First-principles data

[HSE06 on r2SCAN+rVV10 geometries] cation-codoped polar orthorhombic HfO₂ containing Ba (3.12% of cation sites) and W (3.12% of cation sites), no applied stress, one SQS realization with cell contents Hf₃₀BaWO₆₄ (remark: not checked against measurements): computed band gap (counting any defect levels) = 3.56 eV
[r2SCAN on r2SCAN+rVV10 geometries] vitreous ZrSiO₄, reaction Zr-O + NH3 → Zr-NH2 + H-O of one molecule with one Zr-O bond, for the bond with the lowest-energy transition state found (remark: barely checked against measurements; a learned potential made the glass; probably about 0.2 eV too low, to judge by coupled cluster on molecules; the search is unsure in glasses with a metal; the attacked bond doesn't fully break): activation barrier (from the molecule's lowest state beside the bond) = 0.85 eV
[HISS] C_Hf near the a-HfO₂/a-SiO₂ interface, 0.1 Å into the amorphous SiO2 from interface 2, at a site bonded to 7 O, Fermi level at the VBM of amorphous HfO2, against graphite and hcp Hf (remark: one site in one model; includes a wider rearrangement of the stack; a hybrid's energy for a metal is a doubtful reference; not checked against measurements): formation energy (charge +1) = 7.26 eV
[LAK on r2SCAN geometries] F-43m BP host with germanium incorporated at 1.56% of the boron lattice positions (6.7×10²⁰ cm⁻³), periodically repeated neutral dopants, lattice constants fixed at the undoped r2SCAN values, no SOC (remark: not checked against measurements): Fermi level above the conduction band edge = 0.168 eV
[HSE06 on r2SCAN geometries] F-43m ZnSe host with phosphorus incorporated at 3.12% of the selenium lattice positions (6.9×10²⁰ cm⁻³), periodically repeated neutral dopants, lattice constants fixed at the undoped r2SCAN values, no SOC (remark: not checked against measurements): Fermi level below the valence band edge (undoped host with as many holes in rigid bands) = 0.147 eV, density of states at the Fermi level (undoped host with as many holes in rigid bands) = 7.1e+21 per eV per cm³
[ωB97M-V without VV10//ωB97X-D3(BJ)] gaseous MnCp(CO)(PH3), name: carbonyl(cyclopentadienyl)(phosphine)manganese (remark: a ground state's spin is unsure): dipole moment = 3.34 D
[transition-state theory on r2SCAN+rVV10] single In adatom on monolayer MoSe₂ (remark: this method missed its lab check on barriers; the program warned about an electronic state): rate per path of hopping in the easiest direction (25 °C) = 4.6e+10 s⁻¹, rate per path of hopping in the easiest direction (100 °C) = 9.8e+10 s⁻¹
[DD-r2SCAN + one-dimensional multiphonon theory with HSE06 coupling] c-silicon, carbon–fluorine defect pair (Cᵢ–Fᵢ), net magnetization 1 μB (q = 0), 0 μB (q = -1) (remark: other routes probably dominate; such values missed their lab check badly, and real capture can be far faster): direct multiphonon capture cross-section at 300 K (electron capture at charge 0) = 6.6e-17 cm²
[PW6B95-D3(BJ)//ωB97X-D3(BJ)] B(CH₃)₃ + N₂H₄ → B(CH₃)₂(NHNH₂) + CH₄ (gas-phase protonolysis): reaction enthalpy at 298 K = -141.3 kJ/mol
[rev-vdW-DF2] the sublimation Mg2(C8H17N2)4(s) → Mg2(C8H17N2)4(g) (C8H17N2 has SMILES CC[N-]C(C)=NC(C)(C)C), molecular crystal, space group P21/c, 4 formula units per primitive cell, an ordered model of a disordered crystal (remark: this method missed its lab check on differences between like compounds; this functional's sublimation energies depend on the pseudopotentials): static sublimation energy (no vibrations) = 174.3 kJ/mol, sublimation enthalpy at 298 K (estimated as the static energy minus 2RT) = 169.4 kJ/mol, energy to separate the crystal into unrelaxed molecules = 184.8 kJ/mol, energy change of a free molecule on relaxing from its shape in the crystal = -10.5 kJ/mol
[r2SCAN on r2SCAN+rVV10 geometries] clean β-Si₃N₄(0001) surface, C atom (bonded to 2 H, N and C; C-N 1.50 Å, C-C 1.52 Å) of intact adsorbed Hf(NEtMe)4, θ = 0.67 nm⁻² (remark: the surface is metastable, as it has a lower form; partly dissociated, with a bond stretched by over 18%): Bader charge of C (ground state) = 0.29 e, Bader charge of C (with the core hole, counting its charge) = -0.77 e, adsorbate's gain of Bader electrons with the core hole (which overstates the charge transfer) = 0.17
[LAK on r2SCAN geometries] amorphous InGaZnO_x (In/Ga/Zn molar ratio 1/3/6), O atom (bonded to 1 Ga and 2 Zn; 2.46 Å from the defect) at an O vacancy holding one H (charge -1; as H on metal; the missing O was bonded to 1 In, 1 Ga and 2 Zn; nearest metals Zn at 1.5 Å, Ga at 1.7 Å, Zn at 2.0 Å, In at 2.6 Å and Ga at 3.5 Å) (remark: such values missed their lab check; a learned potential made the glass; metals trap two of the electrons, and in HSE06 such forms are almost never as stable as charge +1): quadrupole coupling C_Q of ¹⁷O = 5.67 MHz